Computed values

| Crystal | Case | Theory | Remark | Result |
|---|---|---|---|---|
| a Ge vacancy near the interface of SiO2 on Ge(001) | 7.7 Å into the Ge from interface 1, at a site bonded to 4 Ge | HSE06 | one site in one model; one charge is only metastable; not converged with the cell's size; this method missed its lab check | vertical level above valence band of Ge (charge 0 to -1) 0.06 eV; relaxation energy after the vertical transition (charge 0 to -1) 0.09 eV; vertical level above valence band of Ge (charge -1 to 0) -0.11 eV; relaxation energy after the vertical transition (charge -1 to 0) 0.08 eV; mass-weighted displacement ΔQ between the charge states (0/-1) 2.3 amu^½ Å |
| H interstitial near the Al2O3–Ge(001) interface | interface 2 (lower (001) face of Ge, against Al2O3), 6.8 Å into the Ge, coordinated by 2 Ge in charge state +1 and by 1 Ge in charge state -1 | HSE06 | one site in one model; a metastable level; not converged with the cell's size; this method missed its lab check | vertical level above valence band of Ge (charge +1 to 0) 0.50 eV; relaxation energy after the vertical transition (charge +1 to 0) 0.07 eV; vertical level above valence band of Ge (charge 0 to +1) 0.36 eV; relaxation energy after the vertical transition (charge 0 to +1) 0.07 eV; mass-weighted displacement ΔQ between the charge states (+1/0) 1.6 amu^½ Å |